Simulation summary

TcCoSi2 (Ibam, No. 72) (no spin) was studied in r²SCAN, where its E_f equals -0.36 eV per atom. Ag2PtZrO5 (Pmn21) was studied in r²SCAN, where its calculated smallest direct gap equals 0.67 eV. Nb2In (P-3m1, No. 164) was studied in r²SCAN, where its calculated energy gap equals 0.00 eV. Within r²SCAN, BaV3Rh5 (Cmcm) is found to have an E_f of -0.33 eV per atom. V3AlBi (R3m, No. 160) was studied in r2SCAN+rVV10, where its V/N equals 18.4 Å³ per atom. Mg2NbN3 (Amm2, No. 38) was studied in r²SCAN, where its V/N equals 18.1 Å³ per atom. Within PBEsol, Ti3VN5 (Cm, No. 8) is found to have a magnetic moment of 0.00 Bohr magnetons per atom. Within r2SCAN+rVV10, Mg2Ti2Se5 (I4/mmm, No. 139) is found to have a largest atom-resolved magnetic moment of 0.75 Bohr magnetons, a magnetisation μ_0M of 0.00 T, an unsigned degree of spin polarisation at E_F of 0.00 % and a min(E_non-FM) − E_FM of -10 meV per magnetic atom. IrSbTe4 (Pca21, No. 29) was studied in r2SCAN+rVV10, where its density equals 8.37 g/cm3, its energy relative to the most stable decomposition products equals 60 meV per atom, its E_coh per atom equals 3.59 eV per atom and its electronic density of states at the Fermi level N(E_F) equals 0.30 per eV per atom. Mg3FeInN4 (P3m1) was studied in r²SCAN, where its V/N equals 12.2 Å³ per atom. Within r²SCAN, MnScN2 (Pmc21, No. 26) is found to have a V/N of 10.5 Å³ per atom. NdZr3Ta2 (P21/c, No. 14) was studied in r²SCAN, where its density equals 9.22 g/cm3, its energy relative to the most stable decomposition products equals 74 meV per atom and its electronic density of states at the Fermi level N(E_F) equals 1.37 per eV per atom. Ga2ZrO3 (Pc, No. 7) was studied in r²SCAN, where its V/N equals 13.8 Å³ per atom. Within r2SCAN+rVV10, SnSF2 (P1, No. 1) is found to have a V/N of 18.1 Å³ per atom. Ta3Fe2Si (P-3m1) was studied in r²SCAN, where its V/N equals 14.8 Å³ per atom. a TmFeO3(001) slab (Pnma, No. 62) was studied in r2SCAN+U, where its surface energy equals 1.57 J m-2.